Simulation summary

Stillinger-Weber (force field) run on Cd3S2Se(1 1 0) surface (Cmc21, no. 36), 6.3 Å thick layer finished: surface energy = 0.9 J/m2